First-principles data

## clean Ge(111)-(2×2) adatom reconstruction, reaction NH3(g) → NH2* + H* (dissociative adsorption; NH2 goes to the Ge adatom and H to the Ge rest atom) at an adatom and the nearest rest atom (bare Ge and bare Ge), surface cell area 1.66 nm²
r2SCAN+rVV10 results
remark: this method missed its lab check on barriers
activation energy from the adsorbed state: 0.81 eV
E$_{TS}$ relative to separated reactants: 0.36 eV
reverse activation barrier E$_{a}$(rev): 0.88 eV